1. oxygen interstitial (O_i) in the vicinity of the SiO2–4H-SiC(11-20) interface, a-SiO2, 1.7 Å from interface 1, bonding 1 O + 1 Si (charge 0) / 2 Si (charge -2): TASK (remark: one site in one model; its rebonding leaves an atom further out short of a bond; its depth differs with its charge; the same calculation in HSE06 missed its lab check) -1/-2 trap level above the valence band edge of 4H-SiC 1.47 eV